Crystal & Case & Method & Remark & Ground-state Bader charge of O [e] & Screening charge (electrons gained) on the core-hole atom in bands within roughly 1 eV of E_F \\
\hline
monoclinic HfO2(010) sandwiched between Pt(111) electrodes & O atom (bonded to 4 Hf at 2.14 to 2.25 Å; 3.6 Å from the defect's centre; 4.2 Å into the monoclinic HfO2(010) from the electrode's outer plane) at F on O's site (2.4 Å into the monoclinic HfO2(010) from the electrode's outer plane) in a stack & DFT (r2SCAN) & one small model of the interface & -1.35 & 0.00 \\